MoW₂ZrS₈ in Cm, #8, neutral tungsten monovacancy (VW), 24-atom supercell, elemental reference states | PET-OMAD-S (machine-learned potential) (remark: doubtful: it includes the strain energy of another functional's geometry) | formation energy: 6.3 eV
ScY₃C₂Se₂(112̄0) surface in P3m1, #156, 3.7 Å thick | DFT-r2SCAN | surface energy: 1.0 J/m²
Sn5Ge4Si3 in Pm, neutral Ge vacancy (next to 2 Si and 2 Sn), 24-atom cell, from the pure elements | optB88-vdW (remark: doubtful) | formation energy: 1.1 eV
Pd6Sb2P in P-62m, (10-10) surface, 6.0 Å film | SCAN+rVV10 (remark: doubtful: the k-mesh, or the interpolation on it, may be too coarse) | work function: 4.7 eV
IrRhCoAl3 in P4mm | PET-OMat-S (machine-learned potential) (remark: without LO-TO splitting) | highest zone-center phonon frequency: 410 cm⁻¹
stillwellite-type LaBSiO₅ in P3₁, #144, neutral oxygen monovacancy (VO) (site 1 of 5), supercell of 24 atoms | HISS | calculated widest gap near the Fermi level: 5.975 eV | calculated gap between filled and empty levels: 5.975 eV
PbSnCd₂P₃Sb in P1, #1 | DFT-PBEsol | formation energy: 0.0 eV per atom
GaAlPtAg₃ in Pm, #6 | SevenNet-l3i5 (machine-learned potential) | volume: 17 Å³ per atom
Al₃Ga₂PAs₄ in Imm2, #44, neutral aluminum antisite on the arsenic site (AlAs) (site 2 of 4), supercell of 30 atoms | r²SCAN+D3(BJ) (remark: doubtful: the moment doesn't fit the electron count, so bands are partly filled on this k-mesh) | calculated widest gap near the Fermi level: 0.557 eV | calculated gap between filled and empty levels: 0.000 eV
Bi₂MgBa₂(100) surface in Cmc2₁, #36, 7.5 Å thick | MS-PBEl | ionization potential: 3.3 eV
CuNiTe in F4̄3m, #216, neutral interstitial nickel (Niᵢ), 24-atom supercell, elemental reference states | DFT-r2SCAN | formation energy: 0.8 eV
UK₂O₄(001) surface in I4/mmm, #139, 6.6 Å thick | DFT-HSE06 | surface energy: 0.2 J/m²
AlPd₈Fe₂(001) surface in C2/m, #12, 5.8 Å thick | DFT-PBEsol | surface energy: 2.0 J/m²
Ir₈YSr₃ in Cm, #8, neutral helium interstitial defect (Heᵢ), 36-atom supercell, elemental reference states | r²SCAN+SOC (remark: doubtful: it includes the strain energy of another functional's geometry) | formation energy: 2.7 eV
Al₂GaN₂As in P3m1, #156, neutral arsenic monovacancy (VAs) (site 1 of 2), supercell of 48 atoms | DFT-r2SCAN | mean outward shift of the defect site's first shell of neighbours: -0.311 Å | largest shift of a host atom: 0.446 Å
monteponite (CdO), substitutional sodium on the cadmium site (NaCd), 12.5% Na-doped | WC+SOC | density of states within about 0.4 eV of the Fermi level: 0.542 states/eV per atom
Ni₂TaS₃ in P2₁/m, #11 | rev-vdW-DF2 | volume: 17 Å³ per atom
In2Ga5GeP2Sb6 in P1, close pair | vdW-DF-C09 (remark: doubtful: it includes the strain energy of another functional's geometry) | interaction energy of the pair (negative for attraction): -0.134 eV
Fe₂Sr₂OSe₂F₂(100) surface in I4/mmm, #139, 6.0 Å thick | DFT-PBEsol | surface energy: 0.8 J/m²
TaMn2Si in Fm-3m, (110) surface, 6.2 Å film | DFT-r2SCAN | net magnetic moment: 0.8 μB per atom
Ta4RhCo in P4/mcc, (101) surface, 5.8 Å film | DFT-r2SCAN | work function: 4.2 eV
GaPt₂Fe in I4/mmm, #139 | PBEsol+DMFT | largest lasting moment of a d shell in the paramagnet: 2.684 μB | largest instantaneous moment of a d shell: 2.843 μB
RuMgO₄ in I4₁/a, #88 | DFT-r2SCAN | density: 4.952 g/cm³ | mean distance to the nearest neighbour: 1.858 Å | lattice constant a: 4.881 Å | lattice constant c: 10.66 Å | mean distance from Mg to its 8 nearest neighbours: 2.225 Å
SnCu₂Br₆, neutral copper antisite on the tin site (CuSn) in a sheet, supercell of 36 atoms | DFT-r2SCAN | height between the outermost atoms: 3.213 Å | mean outward shift of the defect site's first shell of neighbours: -0.121 Å | largest shift of a host atom: 0.193 Å